First-principles data

Q: What does r2SCAN give for trigonal AlBe6CuLi [P3m1, #156]?
A: The net magnetic moment is 0.00 μB/atom.

Q: What does HSE06 give for BaTeF6 [R-3]?
A: The calculated least direct gap is 5.07 eV.

Q: What does r2SCAN give for monoclinic CuCsPTeSe2 [P21/c, #14]?
A: The formation energy is -0.55 eV/atom.

Task: estimate the r2SCAN result for a (101)-oriented tetragonal pentamolybdenum trisilicide surface [I4/mcm, #140].
Answer: surface energy 2.44 J/m2

Task: estimate the r2SCAN result for triclinic Tm11S14 [P-1, #2] (remark: 4f moments left out).
Answer: net magnetic moment 0.00 μB/atom

Q: What does r²SCAN+rVV10 give for AgAl3As2Te2 [P-4m2] (temperature: 300)?
A: The lattice thermal conductivity along c at 300 K by the Boltzmann equation in r2SCAN is 1.04 W/(m K).

Task: estimate the r²SCAN+rVV10 result for orthorhombic Na2S3 (sodium trisulfide) [Cmc21, #36].
Answer: net magnetic moment 0.00 μB/atom

Q: What does r2SCAN give for trigonal Nb5Sc4C4N5 [P-3m1, #164] (spin-orbit: if heavy)?
A: The logarithmic mean energy of the phonons that couple in r2SCAN, with any correction for spin-orbit coupling is 21.5 meV, the London penetration depth without defects in r2SCAN, with any correction for spin-orbit coupling is 71 nm, the coherence length without defects in r2SCAN, with any correction for spin-orbit coupling is 25 nm, the spread of the superconducting gap over the Fermi surface in r2SCAN, with any correction for spin-orbit coupling is 90 % and the product of λ and the phonons' mean square energy in r2SCAN, with any correction for spin-orbit coupling is 1145 meV².

Q: What does r²SCAN+rVV10 give for PbAl9P9Te2S36 [P1]?
A: The net magnetic moment is 0.00 μB/atom.

Q: What does Boltzmann equation in the hybrid HSE06 give for MgAl2SiP4 [I-4] (temperature: 300)?
A: The mean lattice thermal conductivity at 300 K by the Boltzmann equation in HSE06 is 44.27 W/(m K), the lattice thermal conductivity in its worst direction at 300 K by the Boltzmann equation in HSE06 is 40.43 W/(m K), the ratio of the best direction's lattice thermal conductivity to the worst's at 300 K by the Boltzmann equation in HSE06 is 1.14, the mean width of the phonons, as a share of their frequency, at 300 K by the Boltzmann equation in HSE06 is 0.39 % and the share of the lattice thermal conductivity that is tunnelling between modes at 300 K by the Boltzmann equation in HSE06 is 0.32 %.

Task: estimate the r2SCAN result for YOF [C2/c] (temperature: 1000, phases: crystal).
Answer: volume of the crystal at 1000 K, by ab initio dynamics 14.07 Å³ per atom

Q: What does r2SCAN give for LiCa2MgN2 [R3m]?
A: The net magnetic moment is 0.00 μB/atom.

Task: estimate the r²SCANh result for zinc-blende InP [F-43m].
Answer: calculated least direct gap 1.52 eV and density 4.73 g/cm³
Experimentally, it has a band gap of 1.34 eV (zincblende, 300 K) and a density of 4.79 g/cm³ (theoretical density).

Q: What does r²SCAN+DMFT at 600 K with no U on the anions give for lithiated spinel TiLiO2?
A: The weight of the conductivity under 0.5 eV by DMFT, as a share of the bands' is 80 %, the daylight transmittance of a 10 nm film by DMFT is 93 %, the solar absorptance of a metal's flat surface by DMFT is 62 %, the absorption coefficient at 633 nm by DMFT is 11.0 per μm, the reflectance at 633 nm by DMFT is 10 % and the paramagnet's gap in DMFT's optics is 0.0 eV.

Q: What does TASK give for rhombohedral SnHfO3 [R3m, #160]?
A: The calculated excess of the least direct gap over the band gap in TASK is 0.00 eV.

Q: What does r2SCAN give for Mg4CdS5 [P3m1]?
A: The share of the positive part of the expansion at 300 K that modes with a negative Grüneisen parameter cancel, by r2SCAN is 37 %, the mean linear thermal expansion at 300 K in the full quasi-harmonic approximation by r2SCAN is 5.1 10⁻⁶/K and the mismatch between 17 × 10⁻⁶/K and the mean linear thermal expansion at 300 K by r2SCAN is 12.0 10⁻⁶/K.